monoclinic ordered Ta1.5Nb0.5O5 [Pm]
functional: DFT (PBE)
mean separation ⟨d⟩ between tantalum and its 5 closest neighbors: 1.939 angstrom
mean separation ⟨d⟩ between niobium and its 5 closest neighbors: 1.937 angstrom